First-principles data

Q: What does r2SCAN give for a neutral zinc-on-silver antisite in rhombohedral ZnCu2AgSc4 in R-3m, No. 166 (32-atom supercell)?
A: The mean outward NN displacement Δr around the defect is -0.032 Å and the maximum host-atom displacement is 0.033 Å.

Task: estimate the PBEsol result for a neutral missing iodine atom in monoclinic FeCuBr2I2 in C2, No. 5 (30-atom supercell) (remark: not the ground state).
Answer: mean outward NN displacement Δr around the defect 1.215 Å and maximum host-atom displacement 1.549 Å

Q: What does r2SCAN give for a neutral Ga-on-Sc antisite in Sc2In2GaN5 in Immm (30-atom cell)?
A: The mean outward NN displacement Δr around the defect is -0.054 Å and the maximum host-atom displacement is 0.124 Å.

Q: What does r2SCAN give for a neutral missing titanium atom in rhombohedral Ti2NbHf2C5 in R-3m, No. 166 (40-atom supercell)?
A: The mean outward NN displacement Δr around the defect is 0.077 Å and the maximum host-atom displacement is 0.084 Å.

Task: estimate the r2SCAN result for a neutral gold-on-platinum antisite in cubic AuPtCa2 in Fm-3m, No. 225 (32-atom supercell).
Answer: mean outward NN displacement Δr around the defect 0.049 Å and maximum host-atom displacement 0.049 Å

Q: What does r2SCAN give for a neutral missing carbon atom (site 1 of 4) in orthorhombic TiTa2C3 in Pmmm, No. 47 (48-atom supercell)?
A: The mean outward NN displacement Δr around the defect is 0.081 Å and the maximum host-atom displacement is 0.090 Å.

Task: estimate the PBEsol result for a neutral missing silver atom in trigonal Zn7Ag2 in P-31m, No. 162 (27-atom supercell).
Answer: mean outward NN displacement Δr around the defect -0.060 Å and maximum host-atom displacement 0.109 Å

Q: What does r2SCAN give for a neutral missing aluminum atom in monoclinic AlLaGeO5 in C2/c, No. 15 (48-atom supercell)?
A: The mean outward NN displacement Δr around the defect is 0.267 Å and the maximum host-atom displacement is 0.822 Å.